Computed values

DFT-PBE predicts that Fe4Ir2GaAs [No. 115] has a volume of 13.1 Å³ per atom.
G₀W₀@r²SCAN predicts that (H3O)2LiAl3F12 [No. 166] has a calculated least direct gap by G0W0 with spin-orbit coupling of 12.98 eV and a calculated excess of the least direct gap over the band gap by G0W0 with spin-orbit coupling of 0.18 eV.
DFT-HSE06 predicts that Mg4TiGe3O12 [No. 146] has a calculated band gap of 5.23 eV.
r²SCAN+rVV10 predicts that CsUS3 [No. 148] has a bulk modulus of 32 GPa.
DFT-HSE06 gives vacancy-ordered double perovskite cesium hexachlorotellurate a calculated least direct gap of 3.52 eV.
r²SCAN+rVV10 gives ordered Na2.5Li0.5Bi [No. 129] a volume of 25.5 Å³ per atom.
DFT-HSE06 gives CsInI2 [Amm2] a calculated band gap of 3.06 eV.
DFT-PBE predicts that NiRuAs [No. 129] has a largest atomic moment of 0.50 μB, a magnetisation of 0.23 T, a size of the spin polarisation at Fermi level of 69 % and a lead of parallel spins over the best other order of 13 meV per magnetic atom.
r²SCAN+U gives Ca4Co3O9 [No. 1] (remark: the magnetic order is undecided) a net magnetic moment of 0.00 μB per atom.
r²SCANh gives CaSiAs2 [No. 122] a formation energy of -0.71 eV per atom.
DFT-r2SCAN predicts that BeAlF5 [No. 82] has a calculated least direct gap of 9.42 eV.
DFT-r2SCAN gives RbKBr2F4 [No. 123] a formation energy of -1.82 eV per atom.
r²SCAN+rVV10 predicts that MgMnS2 [No. 166] has a net magnetic moment of 0.00 μB per atom.
r²SCAN+rVV10 gives CoFeO2(OH)2 [No. 6] a largest atomic moment of 3.80 μB, a magnetisation of 0.00 T and a lead of parallel spins over the best other order of -50 meV per magnetic atom.
DFT-r2SCAN predicts that Dy3ScS6 [No. 148] has a volume of 25.0 Å³ per atom.
r²SCAN+rVV10 gives CsRbBe2V2O8 [P-3m1] a net magnetic moment of 0.00 μB per atom.